First-principles data

- Rb2IrF6 in P-3m1, trigonal: r²SCAN mean electron mass 27.00 m_e
- ScMoB2 in Pmc21, orthorhombic: r²SCAN resistivity times mean free path along worst axis 47.2 ×10⁻¹⁶ Ω m²
- NaLiNb2Se4 in P-3m1, trigonal: r2SCAN shifted to the HSE06 gap calculated onset above band gap 0.62 eV, onset of direct absorption at 10 per μm 1.62 eV, direct absorption at 589 nm 37 per μm, efficiency of an ideal solar cell 0.5 μm thick by direct absorption 15.8 %
- CaMgGa3 in I-4m2, tetragonal: r²SCAN reflectance (450 nm) 59 %, reflectance (550 nm) 59 %, reflectance (633 nm) 57 %, reflectance (650 nm) 57 %
- CaSeO3·6H2O in R3: r2SCAN+rVV10 electron density of states mass 6.9 m_e, effective density of conduction states at 300 K 4.6e+20 per cm³, distance to the next conduction band 0.10 eV, hole mass 27 m_e, hole density of states mass 27 m_e, effective density of valence states at 300 K 3.5e+21 per cm³
- TiOF in Pmmn, orthorhombic: r2SCAN+U+rVV10 shifted to the HSE06 gap refractive index at 589 nm (along a) 1.88, refractive index at 589 nm (along b) 2.11, refractive index at 589 nm (along c) 1.81
- RbTmBeS3 in Cmcm, orthorhombic: r²SCAN hole mass (along a) 0.33 m_e, hole mass (along c) 4.3 m_e, hole mass (along b) 7.8 m_e
- Rb6SrCl8 in Fm-3m: r2SCAN+rVV10 field gradient Vzz (Rb) 1.98 ×10²¹ V/m², field gradient's asymmetry (Rb) 0.70, quadrupole coupling size (Rb) 6.40 MHz, highest NQR line (Rb) 3.45 MHz, field gradient Vzz (Sr) 0.00 ×10²¹ V/m²
- Ba2V3HP6O22 in P-1, triclinic: HSE sizes of the largest moments within atomic spheres (V) 1.54 μB
- BaCr2S3 in Cmcm, orthorhombic: r²SCAN log moment slope with log volume 0.68, hydrostatic bulk modulus 34.8 GPa
- Sc6Ni5 in Immm, orthorhombic: r²SCAN elastic constant (C44) 30.6 GPa, elastic constant (C55) 50.2 GPa, elastic constant (C66) 36.9 GPa
- Tm10S19 in P42/n, tetragonal: r²SCAN (remark: 4f levels left out) energy above hull 27 meV/atom, density 6.75 g/cm³
- CaLaPdPt in F-43m, cubic: r²SCAN mean Bader basin volume (Ca) 13.3 Å³, mean Bader basin volume (La) 21.1 Å³, mean Bader basin volume (Pd) 26.7 Å³, mean Bader basin volume (Pt) 30.5 Å³
- TaPt6Sn in P4/mmm: r²SCAN shear modulus 69.7 GPa, Young's modulus 190 GPa, Poisson ratio 0.37, density 19 g/cm³, hydrostatic bulk modulus 236 GPa, universal anisotropy index 0.30
- RhSe in R3m, rhombohedral: r²SCAN field gradient Vzz (Rh) 6.67 ×10²¹ V/m², field gradient's asymmetry (Rh) 0.92, field gradient Vzz (Se) -3.79 ×10²¹ V/m², field gradient's asymmetry (Se) 0.08
- HfZrBiP in P-6m2, hexagonal: r²SCAN reflectance (450 nm) 44 %, reflectance (550 nm) 46 %, reflectance (633 nm) 47 %, reflectance (650 nm) 47 %